Within HSE06 hybrid DFT, O_i in amorphous InGaZnO4 with a low mass density of 5.53 g/cm³ (at a site where it rests at charge 0 as a peroxide ion, with O bonded to Zn at 1.98 Å, In at 2.17 Å, and O bonded to Ga at 1.99 Å, Zn at 2.05 Å, In at 2.57 Å) (remark: a learned potential made the glass; not checked against measurements, and a related check on crystals missed; a single hole may be bound too weakly; one site in one model) is found to have a defect correlation energy U_eff of -1.04 eV.